DFT results

1. amorphous form of InGaZnO4, O atom (bonded to 1 In and 2 Ga; 3.08 Å from the defect) at an O vacancy with one H 2.4 Å away (charge -1; as H on metal; the missing O was bonded to 3 In and 1 Ga; the metals nearest to the vacant site are Ga at 1.4 Å, In at 1.9 Å, In at 2.1 Å, In at 2.5 Å and Ga at 3.4 Å): DFT-r2SCAN (remark: such values missed their lab check; a learned potential made the glass; it may ionize in a larger cell; metals trap two of the electrons, and in HSE06 such forms are almost never as stable as charge +1) NQCC C_Q for ¹⁷O 3.60 MHz, asymmetry parameter η of the electric field gradient tensor 0.77